1. C diffusion along the Σ9 (111)/(-1-15)[1-10] asymmetric tilt grain boundary in fcc Cu: r2SCAN (remark: this method missed its lab check; metastable, as the host can rebuild around the defect) barrier to interstitial diffusion of C along [11̄0] 0.41 eV, barrier to interstitial diffusion of C along [112̄] 1.70 eV